DFT results

formula; symmetry; system; method; remark; result; measured
CuVAl; I4mm; -; HSE06; doubtful: it includes the strain energy of another functional's geometry; formation energy per atom -0.17 eV per atom; -
Y2CoPt3Si4; P-4m2; -; SevenNet-0 (machine-learned potential); -; formation energy per atom -1.03 eV per atom; -
AgCdAlTe3; Cm; +0.8% biaxial strain in the (001) plane; LDA; -; effective mass of electrons 0.07 m0; -
Sr2SeI2; R-3m; -; HSE06+D3; -; "calculated minimum direct band gap 4.402 eV; Voigt–Reuss–Hill shear modulus 7.91 GPa; polycrystalline Young's modulus (Hill) 19.99 GPa; C11 39.38 GPa; C12 9.94 GPa; C13 6.41 GPa"; -
InB7N8; Imm2; -; vdW-DF-cx; -; calculated electronic band gap 0.00 eV; -
BaLaCuS2Se; Cmcm; -; PBEsol; -; volume 25.6 Å³/atom; -
Ag2GaAsSe4; I-4; -; HSE06; -; calculated electronic band gap 1.43 eV; -
Ni3Au; P63/mmc; -; PBEsol+DMFT; -; "largest long-lived d-shell local moment in the paramagnetic state 0.417 Bohr magnetons; maximum instantaneous local moment of a d shell 1.032 Bohr magnetons; mass enhancement m*/m 2.786"; -
WZnO2; R-3m; -; mBEEF; doubtful: it includes the strain energy of another functional's geometry; formation energy per atom -1.17 eV per atom; -
Sc2Pt6B; Fm-3m; -; PET-MAD-S 1.6 (machine-learned potential); -; formation energy per atom -1.04 eV per atom; -
scheelite-type BaWO4; I4_1/a; -0.75% biaxial strain in the (001) plane; r²SCAN; -; "a 5.611 Å; c 12.76 Å; density ρ 6.368 g/cc; mean distance to the closest neighbouring atom 1.952 Å; d_min(W–first shell) 1.793 Å; maximum distance from W to its first-shell neighbors 1.793 Å"; unstrained BaWO4 (tetragonal, I41/a): a = 5.613, c = 12.72 Å, density 6.4 g/cm³
NbSbO5; P4/nmm; -; r²SCAN; -; volume 14.2 Å³/atom; -
TaNbN2; Imm2; -; PET-MAD-S 1.6 (machine-learned potential); -; bulk elastic modulus 274 GPa; -
HfV2Ta6C6; Immm; -3.6% biaxial strain in the (010) plane; r²SCAN; -; "a 4.273 Å; unit-cell parameter b 9.437 Å; c 8.970 Å; density ρ 13.21 g/cc; mean distance to the closest neighbouring atom 2.098 Å; d_min(Hf–first shell) 2.189 Å"; -
PtNi2; P-3m1; -; BEEF-vdW; -; calculated electronic band gap 0.00 eV; -
rutile SnO2; -; -; PBEsol; doubtful; "mean high-frequency relative permittivity 4.655; direction-averaged n(0) 2.157"; electronic permittivity 4 (rutile, directional average), refractive index 2 (mean index)